Q: What does rev-vdW-DF2 give for WVSiGe3 (Cm) (remark: doubtful: it includes the strain energy of another functional's geometry)?
A: The formation energy is -0.1 eV/atom.

Q: What does HSE06+D3(BJ) give for Al4Ga2N3P3 (Cm)?
A: The formation energy is -0.6 eV/atom.